formula & system & method & remark & result \\
\hline
a-SiCN:H (39 at.% H, Si$_{36}$N$_{22}$C$_{28}$H$_{54}$) & reaction Si-CH3 + H2S → Si-SH + CH4 of one molecule with one Si-CH3 bond, one representative reaction site, r(Si–C) = 1.87 Å, first shell of attacked Si: 1 H + 3 C, of leaving C: 3 H + 1 Si, at 105°, 113° and 114° from the C–Si bond & transition-state theory on r2SCAN+rVV10 & not checked against measurements; the glass is a bond-switching model; the highest of 2 saddles; no tunnelling or back reaction & log10 of the prefactor in s⁻¹ (including the zero-point term, 900 °C) 13.7 \\
amorphous SiO$_2$ with one OH group per six Si atoms (Si$_{36}$O$_{75}$H$_6$ model) & reaction Si-OH + H2 → Si-H + H2O of one molecule with one Si-OH bond, single site chosen for a low-energy product: bond length 1.6 Å, Si under attack bound to 4 O, departing O bound to 1 H and 1 Si with a bond angle of 118° & transition-state theory on r2SCAN+rVV10 & not checked against measurements; the glass is a bond-switching model; the highest of 2 saddles; no tunnelling or back reaction & log10 of the prefactor in s⁻¹ (including the zero-point term, 900 °C) 8.4 \\
amorphous porous organosilicate (SiCOH) with a 2:3 molar ratio of methyl groups to silicon (Si$_{27}$C$_{18}$O$_{45}$H$_{54}$ structural model) & reaction Si-O + HCl → Si-Cl + H-O of one molecule with one Si-O bond, a single typical 1.62 Å bond between the attacked Si (bound to 3 O, 1 C) and the leaving O (bound to 2 Si, bond angle 150°) & transition-state theory on r2SCAN+rVV10 & not checked against measurements; the glass is a bond-switching model; rough, as the saddle's unstable mode wasn't resolved; no tunnelling or back reaction & log10 of the prefactor in s⁻¹ (including the zero-point term, 25 °C) 10.7; log10 of the rate constant in s⁻¹ (once the molecule is beside the bond, 400 °C) -0.5; log10 of the rate per bond in s⁻¹ (in equilibrium with the gas at 1 bar, 400 °C) -4.2; log10 of the prefactor in s⁻¹ (including the zero-point term, 400 °C) 11.0; log10 of the rate constant in s⁻¹ (once the molecule is beside the bond, 900 °C) 4.5; log10 of the rate per bond in s⁻¹ (in equilibrium with the gas at 1 bar, 900 °C) -0.1 \\
amorphous SiO2 of low density & reaction Si-O + H2O → Si-OH + H-O of one molecule with one Si-O bond, at one 1.63 Å bond picked for a low transition state and for a low product, with the attacked Si bonded to 4 O, and the leaving O to 2 Si at an angle of 160° to the bond & transition-state theory on r2SCAN+rVV10 & not checked against measurements; the glass is a bond-switching model; no tunnelling or back reaction & log10 of the prefactor in s⁻¹ (including the zero-point term, 25 °C) 14.5; log10 of the rate constant in s⁻¹ (once the molecule is beside the bond, 400 °C) 5.8; log10 of the rate per bond in s⁻¹ (in equilibrium with the gas at 1 bar, 400 °C) 1.5; log10 of the prefactor in s⁻¹ (including the zero-point term, 400 °C) 13.4; log10 of the rate constant in s⁻¹ (once the molecule is beside the bond, 900 °C) 8.7; log10 of the rate per bond in s⁻¹ (in equilibrium with the gas at 1 bar, 900 °C) 3.1 \\
amorphous-phase HfO$_2$ & reaction Hf-O + NH3 → Hf-NH2 + H-O of one molecule with one Hf-O bond, for cleavage of one 1.92 Å bond chosen for its low transition- and final-state energies, with attack on Hf bound to 7 O and the leaving O bridging 2 Hf at 113° & transition-state theory on r2SCAN+rVV10 & not checked against measurements; a learned potential made the glass; other bonds change too; includes the molecule's move from another atom, where it may react more easily; the attacked bond doesn't fully break; no tunnelling or back reaction & log10 of the prefactor in s⁻¹ (including the zero-point term, 25 °C) 15.0; log10 of the prefactor in s⁻¹ (including the zero-point term, 400 °C) 13.9; log10 of the prefactor in s⁻¹ (including the zero-point term, 900 °C) 13.6 \\
a-SiN:H with 20 at.% H (Si$_{44}$N$_{62}$H$_{26}$ model) & reaction Si-N + H2 → Si-H + H-N of one molecule with one Si-N bond, attack on the Si of an SiN4 unit at one 1.88 Å bond chosen for a low saddle point, leaving N shared by 3 Si at 119° and 129° to that bond & transition-state theory on r2SCAN+rVV10 & not checked against measurements; the glass is a bond-switching model; no tunnelling or back reaction & log10 of the prefactor in s⁻¹ (including the zero-point term, 25 °C) 11.0; log10 of the rate constant in s⁻¹ (once the molecule is beside the bond, 400 °C) 3.7; log10 of the prefactor in s⁻¹ (including the zero-point term, 400 °C) 11.2; log10 of the rate constant in s⁻¹ (once the molecule is beside the bond, 900 °C) 6.8; log10 of the prefactor in s⁻¹ (including the zero-point term, 900 °C) 11.2 \\
amorphous-phase Si$_2$N$_2$O & reaction Si-O + H2 → Si-H + H-O of one molecule with one Si-O bond, a single typical 1.64 Å bond between the attacked Si (bound to 1 O, 3 N) and the leaving O (bound to 2 Si, bond angle 157°) & transition-state theory on r2SCAN+rVV10 & not checked against measurements; a learned potential made the glass; no tunnelling or back reaction & log10 of the prefactor in s⁻¹ (including the zero-point term, 25 °C) 12.6; log10 of the rate constant in s⁻¹ (once the molecule is beside the bond, 400 °C) -8.4; log10 of the rate per bond in s⁻¹ (in equilibrium with the gas at 1 bar, 400 °C) -15.1; log10 of the prefactor in s⁻¹ (including the zero-point term, 400 °C) 12.4; log10 of the rate constant in s⁻¹ (once the molecule is beside the bond, 900 °C) 0.3; log10 of the rate per bond in s⁻¹ (in equilibrium with the gas at 1 bar, 900 °C) -5.8 \\
non-crystalline SiBCN with 8 atom % H (represented by Si$_{28}$B$_{24}$N$_{54}$C$_8$H$_{10}$) & reaction B-C + NH3 → B-NH2 + H-C of one molecule with one B-C bond, single typical site: bond length 1.62 Å, B under attack with 2 N and 1 C neighbors, departing C with 3 B and 1 Si neighbors at 104°, 113° and 133° to the bond & transition-state theory on r2SCAN+rVV10 & not checked against measurements; the glass is a bond-switching model; other bonds change too; includes the molecule's move from another atom, where it may react more easily; no tunnelling or back reaction & log10 of the prefactor in s⁻¹ (including the zero-point term, 25 °C) 15.0; log10 of the prefactor in s⁻¹ (including the zero-point term, 400 °C) 13.7; log10 of the prefactor in s⁻¹ (including the zero-point term, 900 °C) 13.3 \\
a-SiC:H with 42 at.% H (modeled as Si$_{40}$C$_{44}$H$_{60}$) & reaction Si-CH3 + HF → Si-F + CH4 of one molecule with one Si-CH3 bond, one representative site: d(Si–C) = 1.88 Å, attacked Si neighbors 4 C, leaving C neighbors 3 H + 1 Si, ∠Si–C–X = 106°, 108°, 120° from this bond & transition-state theory on r2SCAN+rVV10 & not checked against measurements; the glass is a bond-switching model; no tunnelling or back reaction & log10 of the prefactor in s⁻¹ (including the zero-point term, 900 °C) 13.3 \\
B- and P-doped silica glass with B:P:Si = 3:2:14 (simulated as Si$_{28}$B$_6$P$_4$O$_{75}$) & reaction B-O + H2O → B-OH + H-O of one molecule with one B-O bond, one typical site, d(B–O) = 1.38 Å, ∠B–O–P = 142°, attacked B coordination 3 O, leaving O coordination 1 B + 1 P & transition-state theory on r2SCAN+rVV10 & not checked against measurements; the glass is a bond-switching model; no tunnelling or back reaction & log10 of the prefactor in s⁻¹ (including the zero-point term, 25 °C) 13.1; log10 of the rate constant in s⁻¹ (once the molecule is beside the bond, 400 °C) 2.1; log10 of the rate per bond in s⁻¹ (in equilibrium with the gas at 1 bar, 400 °C) -1.6; log10 of the prefactor in s⁻¹ (including the zero-point term, 400 °C) 12.2; log10 of the rate constant in s⁻¹ (once the molecule is beside the bond, 900 °C) 6.1; log10 of the rate per bond in s⁻¹ (in equilibrium with the gas at 1 bar, 900 °C) 1.2 \\
amorphous-phase Al$_2$O$_3$ & reaction Al-O + H2S → Al-SH + H-O of one molecule with one Al-O bond, attack on the Al of an AlO4 unit at one 1.77 Å bond chosen for a low saddle point, leaving O shared by 3 Al at 91° and 138° to that bond & transition-state theory on r2SCAN+rVV10 & not checked against measurements; a learned potential made the glass; other bonds change too; the attacked bond doesn't fully break; no tunnelling or back reaction & log10 of the prefactor in s⁻¹ (including the zero-point term, 25 °C) 14.4; log10 of the prefactor in s⁻¹ (including the zero-point term, 400 °C) 13.6; log10 of the prefactor in s⁻¹ (including the zero-point term, 900 °C) 13.4 \\
amorphous Si4O5N2 & reaction Si-O + HF → Si-F + H-O of one molecule with one Si-O bond, at one 1.59 Å bond picked as typical, with the attacked Si bonded to 4 O, and the leaving O to 2 Si at an angle of 128° to the bond & transition-state theory on r2SCAN+rVV10 & not checked against measurements; a learned potential made the glass; the attacked bond doesn't fully break; a higher saddle may lie on the way; no tunnelling or back reaction & log10 of the prefactor in s⁻¹ (including the zero-point term, 900 °C) 12.1 \\